Computed values

SCAN+rVV10 run on HfTiS2Se2 (C2/m), freestanding sheet, 1 layer (remark: doubtful: it includes the strain energy of another functional's geometry) finished: formation enthalpy = -1.47 eV per atom
PET-OMat-S (machine-learned potential) run on Ti2Al (P6_3/mmc) finished: formation enthalpy = -0.32 eV per atom
r2SCAN+SOC run on HfZrSn (P-62m) (remark: doubtful: it includes the strain energy of another functional's geometry) finished: formation enthalpy = -0.49 eV per atom
r2SCAN+SOC run on Mg4YPt5 (P4/mmm) (remark: doubtful: it includes the strain energy of another functional's geometry) finished: formation enthalpy = -0.90 eV per atom
DFT-HSE06 run on PdInPb (Ima2) finished: formation enthalpy = -0.42 eV per atom
DFT-r2SCAN run on TiNi2Si6 (P-3m1) finished: formation enthalpy = -0.33 eV per atom
DFT-PBEsol run on Zr3Fe2Au (P4/mmm) finished: formation enthalpy = -0.33 eV per atom
r2SCAN+rVV10 run on CdHg3Ge2Te8 (C2) (remark: doubtful: it includes the strain energy of another functional's geometry) finished: formation enthalpy = -0.14 eV per atom
DFT-PBEsol run on Al3In5P8 (C2/m) finished: formation enthalpy = -0.07 eV per atom
PET-OMat-S (machine-learned potential) run on Mn2Fe3Ni2 (C2/m) (remark: not the ground state) finished: formation enthalpy = 0.04 eV per atom
r2SCAN+rVV10 run on Sn6Te4S5 (P1) finished: formation enthalpy = -0.35 eV per atom
r2SCAN-L run on BaIr4Ge6 (I-42m) (remark: doubtful: it includes the strain energy of another functional's geometry) finished: formation enthalpy = -0.37 eV per atom
r2SCAN+D4 run on Ba2AuN (R-3m) finished: formation enthalpy = -0.69 eV per atom
DFT-PBEsol run on MgZn2SnSe4 (I-42m) finished: formation enthalpy = -0.60 eV per atom
DFT-r2SCAN run on TeSe2O6 (P2_1/c) finished: formation enthalpy = -0.81 eV per atom
DFT-PBEsol run on Fe2CoNi (R3m) finished: formation enthalpy = 0.07 eV per atom
PET-OMAD-S (machine-learned potential) run on Sn2GeTe3Se (Cm) finished: formation enthalpy = -0.19 eV per atom
DFT (LDA) run on La2SbSe (R-3m) (remark: doubtful: it includes the strain energy of another functional's geometry) finished: formation enthalpy = -1.62 eV per atom
PET-OMat-S (machine-learned potential) run on TiZr2Ga2 (P4/mbm) finished: formation enthalpy = -0.50 eV per atom
mBEEF run on Sr2LaMg3Pd6Hg3 (F222) (remark: doubtful: it includes the strain energy of another functional's geometry) finished: formation enthalpy = -0.66 eV per atom
DFT (LDA) run on Cr23C6-type Fe23B6 (Fm-3m) (remark: doubtful: it includes the strain energy of another functional's geometry) finished: formation enthalpy = -0.21 eV per atom
DFT (LDA) run on ZrOTe (P4/nmm), freestanding sheet, 1 layer (remark: doubtful: it includes the strain energy of another functional's geometry) finished: formation enthalpy = -2.34 eV per atom
rev-vdW-DF2 run on Ni5AsTe2 (I4/mmm), freestanding sheet, 1 layer (remark: doubtful: it includes the strain energy of another functional's geometry) finished: formation enthalpy = -0.14 eV per atom
WC run on La8As5S3 (R-3m) finished: formation enthalpy = -1.90 eV per atom
DFT-HSE06 run on TiPtO4 (I4_1md) (remark: doubtful: it includes the strain energy of another functional's geometry) finished: formation enthalpy = -1.84 eV per atom
TM run on Sr2NiGe (R3m) (remark: doubtful: it includes the strain energy of another functional's geometry) finished: formation enthalpy = -0.37 eV per atom
MACE-MPA-0+D3(BJ) (machine-learned potential) run on Ba2Sr2PBr5 (Immm) finished: formation enthalpy = -2.18 eV per atom
DFT-HSE06 run on α-NiMoO4 (C2/m) finished: formation enthalpy = -1.82 eV per atom [observed: formation enthalpy = -251.3 kcal/mol (298 K)]
optPBE-vdW run on Ti2Mo5CrN8 (P3m1) (remark: doubtful: it includes the strain energy of another functional's geometry) finished: formation enthalpy = -0.77 eV per atom
DFT-r2SCAN run on FeSi-type osmium monosilicide (P2_13) finished: formation enthalpy = -0.38 eV per atom [observed: formation enthalpy = -65.2 kJ/mol (298 K)]
DFT-r2SCAN run on Ga2BP3 (P3m1) finished: formation enthalpy = -0.28 eV per atom
r2SCAN+SOC run on Ta4GaTe4S4 (F-43m) finished: formation enthalpy = -0.82 eV per atom